Formula & Symmetry & Case & Method & Remark & Result \\
\hline
HfZrO4 & Pc & vacancy of Hf next to interstitial H, an ordered alloy & HSE06 & - & total magnetic moment in charge state -1 0 μ_B; total magnetic moment in charge state -3 0 μ_B \\
InNiTh & #189 & (11-21) surface, NiIn termination above Th & r2SCAN & - & work function 3.9 eV \\
InSiO3 & #162 & (10-11) surface, O termination above O and In, from the bulk band edges & r2SCAN & - & IP 7.1 eV \\
ZrV2 & P63/mmc & (0001) surface, ending in Zr over V and, on the other side, ending in 3 V over Zr & r2SCAN & - & average surface formation energy 2.21 J/m²; mean surface stress (fxx + fyy)/2 (tension positive) -0.4 N/m \\
HfS2 & #166 & F_S defect & DD-RSH-CAM & - & trap level Et − Ev (0/+) 2.01 eV; trap depth Ec − Et (0/+) 0.02 eV \\
PbPdYb & #189 & (11-20) surface, 2 Pd (out of 3 Pd) termination above Yb & r2SCAN & - & work function 3.8 eV \\
kesterite SnMgCu2Se4 & - & (110) surface, Se termination above CuSn, from the bulk band edges & HSE06 & - & electron affinity (EA) 4.5 eV \\
beta-Si3N4 & - & P_Si-P_Si complex & PBE0 & - & pairing energy (positive if bound) for P_Si^+ + P_Si^+ -> (P_Si–P_Si)^2+ -0.70 eV; pairing energy (positive if bound) for P_Si^- + P_Si^+ -> (P_Si–P_Si)^0 1.56 eV; pairing energy (positive if bound) for P_Si^- + P_Si^- -> (P_Si–P_Si)^2- 0.43 eV \\
Al4GeO8 & #12 & (001) surface, O termination above Al, from the bulk band edges & r2SCAN & - & electron affinity (EA) 3.6 eV \\
CrMnZnS4 & #74 & (101) surface, Mn termination above Zn & r2SCAN & - & work function 2.9 eV \\
SrP3 & C2/m & P vacancy, site 4i at 0.33 0 0.34 & r²SCAN with HSE06 band edges & further charges may be stable & trap level Et − Ev (0/+) 0.94 eV; trap depth Ec − Et (0/+) 0.03 eV \\
La2ZnTiO6 & P21/c & (10-1) surface, ending in O over O and O & r2SCAN & - & γ_surf 1.2 J/m² \\
VRuAs & F-43m & V vacancy, in the growth that favours it most & r²SCAN with HSE06 band edges & - & formation energy at the VBM for charge state +3 1.10 eV; formation energy at the VBM for charge state +2 0.84 eV; formation energy at the VBM for charge state +1 0.61 eV; formation energy at the VBM for charge state -1 2.35 eV \\
AlCdGd3S7 & #173 & (11-20) surface, Gd termination above GdS3, S, Gd and S & r2SCAN & - & empty surface state depth below EC 0.48 eV; direction-averaged surface stress (tensile positive) 0.1 N/m \\
α-Zr & - & isolated Cu impurity & r2SCAN & it replaces Zr & E_sol relative to the pure solute element 0.52 eV; enthalpy of solution at saturation 0.91 eV; solute-induced volume change -13.2 Å³ per solute atom; strongest solute–vacancy binding energy among neighboring sites 0.09 eV \\
ZnZrSc2N & #123 & (101) surface, half a layer of ScZr termination above ScZnN & r2SCAN & - & work function 2.7 eV \\
wurtzstannite HgCu2GeS4 & - & V_S defect, site 2a at 0 0.34 0.09 & r²SCAN with HSE06 band edges & - & number of unpaired electrons (q = 0) 0.00; number of unpaired electrons (q = -1) 1 \\
TaSe5 & #63 & (010) surface, 2 Se termination above Se & r²SCAN+rVV10 & - & work function 4.4 eV \\
Al2SbAs & #115 & Mn_Al defect & HSE06 & further charges may be stable & zero-phonon energy for electron capture at a centre of charge 0 0.86 eV; reorganization energy for electron capture by the q = 0 defect 0.18 eV; avg. phonon energy (e⁻ capture at q = 0) 35 meV; lower-bound estimate of the Huang–Rhys parameter S for electron trapping in charge state 0 5.0; classical barrier height Eb for radiationless electron capture at defect charge 0 0.66 eV; Eem (radiative e⁻ capture, initial charge 0) 0.68 eV \\
Ge & - & Si_Ge-V_Ge complex & r2SCAN & - & pairing energy (positive if bound) for Si_Ge^0 + V_Ge^- -> (Si_Ge–V_Ge)^- -0.24 eV; pairing energy (positive if bound) for Si_Ge^0 + V_Ge^2- -> (Si_Ge–V_Ge)^2- -0.26 eV; pairing energy (positive if bound) for Si_Ge^0 + V_Ge^3- -> (Si_Ge–V_Ge)^3- -0.23 eV \\
Ga2Ag2SeS3 & #5 & V_S defect, site 4c at 0.25 0.23 0.29, in the growth that favours it most & r²SCAN with HSE06 band edges & - & formation energy at the VBM for charge state +2 0.25 eV; formation energy at the VBM for charge state 0 1.49 eV; formation energy at the VBM for charge state -1 3.12 eV; formation energy at the VBM for charge state -2 5.18 eV \\
NaLaGa4S8 & Fddd & Ga vacancy, site 32h at 0.09 0.3 0.25 & HSE06 & - & trap level Et − Ev (+/3+) 0.64 eV; trap depth Ec − Et (+/3+) 2.59 eV; trap level Et − Ev (-/+) 1.69 eV; trap depth Ec − Et (-/+) 1.53 eV; trap level Et − Ev (3-/-) 2.14 eV; trap depth Ec − Et (3-/-) 1.08 eV \\
Sr2MnSb2 & Pnma & (010) surface, ending in SrSb over Mn, from the bulk band edges & r²SCAN+rVV10 & - & electron affinity (EA) 3.0 eV \\
BiAg3O3 & #80 & Co_Bi defect, site 8b at 0.1 0.78 0.63, in equilibrium with the phases into which the crystal would decompose & r²SCAN with HSE06 band edges & further charges may be stable & formation energy at the VBM for charge state -4 11.02 eV \\
Mg0.75Cr0.25O & Fm-3m & random alloy & r2SCAN & The cell didn't keep the structure that is given, since it was strained by 5%, so its values are those of a distorted form & mean magnitude of ms(Cr) inside atomic spheres 3.05 μ_B \\
Al3RuSc2 & #194 & isolated Pt impurity & r2SCAN & it replaces Ru & enthalpy of solution at saturation -0.19 eV; solute-induced volume change 0.3 Å³ per solute atom \\
CoPSe & #61 & V_Se defect & r²SCAN with HSE06 band edges & - & number of unpaired electrons (q = +2) 0.00; number of unpaired electrons (q = +1) 1 \\
CuAu-ordered GaInP2 & - & V_P defect & DD-RSH-CAM & - & zero-phonon line (ZPL) for hole capture at q = 0 1.26 eV; reorganisation energy λ for hole capture by a centre of charge 0 0.37 eV; mean phonon energy of the q → q + 1 hole-capture transition with q = 0 20 meV; lower limit of the Huang-Rhys parameter for hole capture at q = 0 18.4; classical barrier for nonradiative hole capture in charge state 0 0.52 eV; peak photon energy emitted if hole capture by the 0 charge state is radiative 0.88 eV \\
PtSe1.257S0.743 & #164 & random solid solution & HSE06 & - & calculated energy gap 0.5 eV \\
arsenopyrite FeAsS & - & O_S defect & r²SCAN with HSE06 band edges & - & number of unpaired electrons (q = +2) 2; number of unpaired electrons (q = +1) 1; number of unpaired electrons (q = 0) 0.00; number of unpaired electrons (q = -1) 1 \\
cubic Y2O3 & - & V_Y defect & HSE06 & the host may rearrange around v_Y(+2); a lower state of v_Y(+2) may be missing; shallow levels aren't counted & q_max (most positive stable charge) 2 e \\
CsNdO2 & P63/mmc & (11-20) surface, ending in CsNdO2 over CsNdO2 & r2SCAN & - & γ_surf 0.7 J/m² \\